DFT results

crystal	symmetry	system	method	remark	heat of formation [eV per atom]	experiment
BaAgSF	P4/nmm, No. 129	-	PBEsol	-	-2.08	-
In2AlPAs2	I-4m2	-	PBEsol	-	-0.27	-
Al4PN3	R3m	-	PBEsol	-	-1.03	-
Zr2VCN2	P3m1, No. 156	-	PBEsol	-	-1.36	-
LiAsO3	R-3c, No. 167	-	LAK	doubtful: it includes the strain energy of another functional's geometry	-1.55	-
ScInN2	P4/mmm, No. 123	-	r2SCAN	-	-1.03	-
LaYRu6B4	P6/mmm, No. 191	-	LDA	-	-0.41	-
MoCu	P4/nmm, No. 129	-	PET-OMAD-S (machine-learned potential)	-	0.23	-
MoWC	Pmn2_1, No. 31	-	r2SCAN	-	-0.11	-
NiAgIn2	Fm-3m, No. 225	-	PBEsol	-	0.01	-
PbZnS2	P-4m2	-	PBEsol	-	-0.46	-
InGaSbP3	P3m1, No. 156	-	PET-OMAD-S (machine-learned potential)	-	0.05	-
Hf3ZrN4	Pm-3m, No. 221	-	PET-OMAD-S (machine-learned potential)	-	-1.95	-
W2IrCu	Pmm2, No. 25	-	PBEsol	-	0.00	-
AgCuSn3	P3m1, No. 156	-	r2SCAN	-	0.17	-
Hf2CO	R3m, No. 160	-	r2SCAN	-	-1.55	-
InAlPSb	P3m1, No. 156	-	PBE	-	-0.24	-
ZrScN2	P4/mmm, No. 123	1 + 1 superlattice	PBEsol	-	-2.06	-
Hf2VCN2	P3m1, No. 156	-	vdW-DF-cx	doubtful: it includes the strain energy of another functional's geometry	-1.58	-
ZrVC2	P4/mmm, No. 123	-	PET-OMat-S (machine-learned potential)	-	-0.50	-
Ni2GeSi	Pmm2	-	PBE	doubtful: it includes the strain energy of another functional's geometry	-0.28	-
VFe2Cd	Fm-3m, No. 225	-	PBEsol	doubtful	0.27	-
LaAuGe	P6_3mc, No. 186	-	r2SCAN	-	-0.98	-
kotulskite (PdTe)	P6_3/mmc, No. 194	-	r2SCAN	-	-0.36	formation enthalpy -39 kJ/mol (298 K)
B2 NiAl	Pm-3m	-	PBE	-	-0.67	formation enthalpy -118.5 kJ/mol, or -0.6141 eV/atom (β)
NbTaRuC	P-6m2, No. 187	-	r2SCAN	-	-0.46	-
SnSiO4	Cmmm, No. 65	-	LDA	doubtful: it includes the strain energy of another functional's geometry	-2.43	-
RbN3	P4/mmm	-	PET-MAD-S 1.6 (machine-learned potential)	-	-0.22	RbN3 (I4/mcm): formation enthalpy -0.29 kJ/mol
GaB2N2P	I-4m2, No. 119	-	r2SCAN+rVV10	-	-0.45	-
NiCu2Zn	P4/mmm	-	LDA	-	-0.15	-
GaAl2P2As	I-4m2, No. 119	-	PET-OMAD-S (machine-learned potential)	-	-0.46	-
Na2Zn	I4/mcm, No. 140	-	SevenNet-0 (machine-learned potential)	-	0.02	-